Simulation summary

compound  system  functional  remark  result
gaseous SiEt(NMe2)  name: (dimethylamido)(ethyl)silicon  G0W0@ωB97X-D3(BJ)//ωB97X-D3(BJ)  not checked against measurements  binding energy of occupied level 13, counted from the highest, with levels of like energy grouped 20.1 eV; binding energy of occupied level 14, counted from the highest, with levels of like energy grouped 20.9 eV; binding energy of occupied level 15, counted from the highest, with levels of like energy grouped 23.1 eV; binding energy of occupied level 16, counted from the highest, with levels of like energy grouped 23.9 eV; binding energy of occupied level 17, counted from the highest, with levels of like energy grouped 27.9 eV
gaseous MnCp(CO)2(PH3)  name: dicarbonyl(cyclopentadienyl)(phosphine)manganese  G0W0@ωB97X-D3(BJ)//ωB97X-D3(BJ)  not checked against measurements  binding energy of occupied level 13, counted from the highest, with levels of like energy grouped 14.8 eV; binding energy of occupied level 14, counted from the highest, with levels of like energy grouped 15.3 eV; binding energy of occupied level 15, counted from the highest, with levels of like energy grouped 17.8 eV; binding energy of occupied level 16, counted from the highest, with levels of like energy grouped 17.8 eV; binding energy of occupied level 17, counted from the highest, with levels of like energy grouped 18.2 eV; binding energy of occupied level 18, counted from the highest, with levels of like energy grouped 18.2 eV
gaseous FeI2(CO)2  name: dicarbonyldiiodoiron  G0W0@ωB97X-D3(BJ)//ωB97X-D3(BJ)  not checked against measurements; a ground state's spin is unsure  binding energy of occupied level 13, counted from the highest, with levels of like energy grouped 13.4 eV; binding energy of occupied level 14, counted from the highest, with levels of like energy grouped 13.6 eV; binding energy of occupied level 15, counted from the highest, with levels of like energy grouped 16.0 eV; binding energy of occupied level 16, counted from the highest, with levels of like energy grouped 16.5 eV; binding energy of occupied level 17, counted from the highest, with levels of like energy grouped 16.9 eV; binding energy of occupied level 18, counted from the highest, with levels of like energy grouped 17.2 eV
gaseous Ni(EtCp)F  name: (ethylcyclopentadienyl)fluoronickel  G0W0@ωB97X-D3(BJ)//ωB97X-D3(BJ)  not checked against measurements  binding energy of occupied level 13, counted from the highest, with levels of like energy grouped 12.4 eV; binding energy of occupied level 14, counted from the highest, with levels of like energy grouped 12.4 eV; binding energy of occupied level 15, counted from the highest, with levels of like energy grouped 12.5 eV; binding energy of occupied level 16, counted from the highest, with levels of like energy grouped 12.7 eV; binding energy of occupied level 17, counted from the highest, with levels of like energy grouped 12.9 eV; binding energy of occupied level 18, counted from the highest, with levels of like energy grouped 13.0 eV
gaseous ZrCl(OMe)2  name: chlorodimethoxozirconium  G0W0@ωB97X-D3(BJ)//ωB97X-D3(BJ)  not checked against measurements  binding energy of occupied level 13, counted from the highest, with levels of like energy grouped 15.9 eV; binding energy of occupied level 14, counted from the highest, with levels of like energy grouped 22.2 eV; binding energy of occupied level 15, counted from the highest, with levels of like energy grouped 23.6 eV; binding energy of occupied level 16, counted from the highest, with levels of like energy grouped 30.2 eV; binding energy of occupied level 17, counted from the highest, with levels of like energy grouped 36.2 eV; binding energy of occupied level 18, counted from the highest, with levels of like energy grouped 37.4 eV
gaseous RuF3Cl  name: chlorotrifluororuthenium  G0W0@ωB97X-D3(BJ)//ωB97X-D3(BJ)  not checked against measurements; a ground state's spin is unsure  binding energy of occupied level 13, counted from the highest, with levels of like energy grouped 15.3 eV; binding energy of occupied level 14, counted from the highest, with levels of like energy grouped 15.7 eV; binding energy of occupied level 15, counted from the highest, with levels of like energy grouped 15.9 eV; binding energy of occupied level 16, counted from the highest, with levels of like energy grouped 16.3 eV; binding energy of occupied level 17, counted from the highest, with levels of like energy grouped 16.5 eV; binding energy of occupied level 18, counted from the highest, with levels of like energy grouped 17.1 eV
gaseous RuH2Cl2  name: dichlorodihydridoruthenium  G0W0@ωB97X-D3(BJ)//ωB97X-D3(BJ)  not checked against measurements  binding energy of occupied level 13, counted from the highest, with levels of like energy grouped 14.9 eV; binding energy of occupied level 14, counted from the highest, with levels of like energy grouped 24.7 eV; binding energy of occupied level 15, counted from the highest, with levels of like energy grouped 25.2 eV
gaseous TaF4(OiPr)  name: tetrafluoro(isopropoxo)tantalum  G0W0@ωB97X-D3(BJ)//ωB97X-D3(BJ)  not checked against measurements  binding energy of occupied level 13, counted from the highest, with levels of like energy grouped 16.6 eV; binding energy of occupied level 14, counted from the highest, with levels of like energy grouped 16.8 eV; binding energy of occupied level 15, counted from the highest, with levels of like energy grouped 17.1 eV; binding energy of occupied level 16, counted from the highest, with levels of like energy grouped 17.8 eV; binding energy of occupied level 17, counted from the highest, with levels of like energy grouped 20.7 eV; binding energy of occupied level 18, counted from the highest, with levels of like energy grouped 23.5 eV
gaseous Rh(OAc)3  name: tris(acetato)rhodium  G0W0@ωB97X-D3(BJ)//ωB97X-D3(BJ)  not checked against measurements  binding energy of occupied level 13, counted from the highest, with levels of like energy grouped 16.5 eV; binding energy of occupied level 14, counted from the highest, with levels of like energy grouped 16.9 eV; binding energy of occupied level 15, counted from the highest, with levels of like energy grouped 18.5 eV; binding energy of occupied level 16, counted from the highest, with levels of like energy grouped 24.4 eV; binding energy of occupied level 17, counted from the highest, with levels of like energy grouped 30.3 eV; binding energy of occupied level 18, counted from the highest, with levels of like energy grouped 33.5 eV
gaseous GeMe2Et  name: ethyldimethylgermanium  G0W0@ωB97X-D3(BJ)//ωB97X-D3(BJ)  not checked against measurements  binding energy of occupied level 13, counted from the highest, with levels of like energy grouped 20.2 eV; binding energy of occupied level 14, counted from the highest, with levels of like energy grouped 22.0 eV; binding energy of occupied level 15, counted from the highest, with levels of like energy grouped 22.5 eV; binding energy of occupied level 16, counted from the highest, with levels of like energy grouped 24.0 eV
gaseous PtMe3  name: trimethylplatinum  G0W0@ωB97X-D3(BJ)//ωB97X-D3(BJ)  not checked against measurements  binding energy of occupied level 13, counted from the highest, with levels of like energy grouped 13.8 eV; binding energy of occupied level 14, counted from the highest, with levels of like energy grouped 14.0 eV; binding energy of occupied level 15, counted from the highest, with levels of like energy grouped 14.6 eV; binding energy of occupied level 16, counted from the highest, with levels of like energy grouped 14.9 eV; binding energy of occupied level 17, counted from the highest, with levels of like energy grouped 21.7 eV; binding energy of occupied level 18, counted from the highest, with levels of like energy grouped 22.4 eV
gaseous Mo(acac)  name: (acetylacetonato)molybdenum  G0W0@ωB97X-D3(BJ)//ωB97X-D3(BJ)  not checked against measurements; a ground state's spin is unsure  binding energy of occupied level 13, counted from the highest, with levels of like energy grouped 14.1 eV; binding energy of occupied level 14, counted from the highest, with levels of like energy grouped 14.5 eV; binding energy of occupied level 15, counted from the highest, with levels of like energy grouped 14.7 eV; binding energy of occupied level 16, counted from the highest, with levels of like energy grouped 15.2 eV; binding energy of occupied level 17, counted from the highest, with levels of like energy grouped 15.4 eV; binding energy of occupied level 18, counted from the highest, with levels of like energy grouped 16.3 eV